Q: What does DFT (LDA) give for intermetallic CuAl (space group Pm-3m, #221) (lattice fixed to that of NiAl) (remark: without LO-TO splitting)?
A: The highest zone-center phonon is 322 cm-1.

Task: estimate the revPBE result for intermetallic LaCu<sub>4</sub>Ni (space group Cmmm, #65) (-3% equibiaxial strain in (001)).
Answer: density of states within about 0.2 eV of the Fermi level 0.532 states/eV per atom

Task: estimate the RPBE+D3 result for Li<sub>3</sub>PS<sub>4</sub> (space group I-42m, #121).
Answer: volume 19.2 Å³/atom

Q: What does DFT-r2SCAN give for strontium niobium carbide (SrNb<sub>2</sub>C<sub>2</sub>) (space group P2/m, #10) (-2% equibiaxial strain in (010))?
A: The volume is 17.1 Å³/atom.

Q: What does DFT-PBE give for lithium zirconium molybdenum oxide (Li<sub>2</sub>ZrMoO<sub>6</sub>) (space group R3, #146)?
A: The volume is 11.0 Å³/atom.

Task: estimate the DFT-PBEsol result for intermetallic Ag<sub>5</sub>NiSn<sub>2</sub> (space group Pm, #6) ((100) biaxial strain, ε<sub>∥</sub> = +1%, ε<sub>⊥</sub> = 0).
Answer: density of states within about 0.2 eV of the Fermi level 0.386 states/eV per atom, energy relative to the unstrained cell 2.480 meV/atom and mean in-plane stress, positive in tension 2.281 GPa

Task: estimate the DFT-PBE result for KLaHfZrO6 (space group F-43m) (remark: doubtful: it includes the strain energy of another functional's geometry).
Answer: formation energy -3.15 eV/atom

Task: estimate the DFT-r2SCAN result for ordered Ta<sub>0.25</sub>Nb<sub>0.75</sub>P (space group P1, #1) (C2 configuration).
Answer: volume 15.9 Å³/atom